| Crystal | Theory | Shortest O–Rh bond length between adsorbate and surface [Å] | Shortest C–Rh bond length between adsorbate and surface [Å] | Longest oxygen-carbon bond length in the adsorbate [Å] |
|---|---|---|---|---|
| CO₂/Rh(211) | rev-vdW-DF2 | 2.10 | 2.17 | 1.35 |